Computed values

According to HSE06-D3(BJ)//r²SCAN+rVV10, the reaction Hf(NMe2)4 → HfC8H24N4(H)* (in which the surface's O-H bond parts, with what it took from the surface in brackets; Hf(NMe2)4 = tetrakis(dimethylamido)hafnium) at a full inhibitor layer of aniline (bound by aniline + OH* → C6H6N* + H2O; 4.2 per nm²), less one molecule per cell, on amorphous HfO₂ surface with an OH density of 6.7 nm⁻² (1.19 nm² cell) (remark: not checked against measurements; from a constrained structure, not a true saddle; one patch of a glass that a learned potential made) has a TS energy relative to separated reactants of -0.82 eV, an activation barrier from the adsorbed state of 0.19 eV and a ΔETS, inhibited minus uninhibited surface, each at its best site of 1.66 eV. At the DFT-r2SCAN level, an In atom (bonded to 5 O and 1 H; to 6 O without the defect; 2.30 Å from the defect) at an O vacancy holding two H (charge +2; as one H on metal and a hydroxyl; the missing O was bonded to 3 In and 1 Ga; nearest metals Ga at 1.8 Å, In at 2.3 Å, In at 2.5 Å, In at 2.5 Å and Ga at 3.6 Å) in amorphous In-Ga-Zn-O (In:Ga:Zn = 2:1:2) (remark: such values missed their lab check, which had only other elements; a learned potential made the glass) shows a ¹¹⁵In NQCC (C_Q) of 102 MHz and an electric field gradient asymmetry parameter of 0.55. At the ωB97M-V without VV10//ωB97X-D3(BJ) level, gaseous Cu(O2CH)2 (name: bis(formato)copper) shows a dipole moment of 0.00 D. At the DFT-r2SCAN level, an O atom (bonded to 1 In and 2 Ga at 1.86 to 2.17 Å) in InGaZnO₄ in a low-density amorphous state at 5.24 g/cm³ (defect-free, quenched sample 6) (remark: such values missed their lab check; a learned potential made the glass) shows a ¹⁷O quadrupolar coupling constant C_Q of 4.68 MHz and an electric field gradient asymmetry parameter of 0.32. According to scalar-relativistic ωB97M-V, a free pair of neutral scandium atoms (lowest electronic state found, head-on collision, by centre-of-mass energy) (remark: not checked against measurements) has an internuclear separation at closest approach for E = 1 eV of 1.920 angstrom, an internuclear separation at closest approach for E = 3 eV of 1.718 angstrom, an internuclear separation at closest approach for E = 10 eV of 1.487 angstrom, an internuclear separation at closest approach for E = 30 eV of 1.236 angstrom, an internuclear separation at closest approach for E = 100 eV of 0.943 angstrom and an internuclear separation at closest approach for E = 300 eV of 0.711 angstrom. At the scalar-relativistic ωB97M-V level, the isolated neutral Cu–Ge diatomic system (lowest electronic state found, relative to the separate atoms) (remark: not checked against measurements) shows a pair potential V(r) at r = 0.25 Å of 9544.0 eV, a pair potential V(r) at r = 0.3 Å of 6258.7 eV, a pair potential V(r) at r = 0.35 Å of 4196.7 eV, a pair potential V(r) at r = 0.4 Å of 2835.0 eV, a pair potential V(r) at r = 0.45 Å of 1985.8 eV and a pair potential V(r) at r = 0.5 Å of 1441.3 eV. According to ωB97M-V//ωB97X-D3(BJ), the gas-phase insertion SiH(N(CH3)2)3 + SiH2 → CH3N(CH3)Si(N(CH3)2)(SiH3)N(CH3)CH3 has a ΔrH(298 K) of -211.3 kJ mol⁻¹, a ΔrG(100 °C, 1 bar) of -156.3 kJ mol⁻¹, a ΔrG(200 °C, 1 bar) of -141.3 kJ mol⁻¹, a ΔrG(300 °C, 1 bar) of -126.4 kJ mol⁻¹ and a ΔrG(400 °C, 1 bar) of -111.6 kJ mol⁻¹. At the r²SCAN on HSE06 geometries level, a vacancy in C (Fd3̄m, no. 227) (charge -2, spin 1, about C3v symmetry, nucleus: C with 4 C at 1.49 to 1.55 Å, 1.49 Å from the atom with the most spin, mean of 3 alike) (remark: in a test radical the isotropic part was over 25% off the all-electron value) shows a ¹³C Fermi contact term a of -10.2 MHz and an anisotropic ¹³C HFC A_aniso (A∥ = A_iso + 2A_aniso) of 0.70 MHz.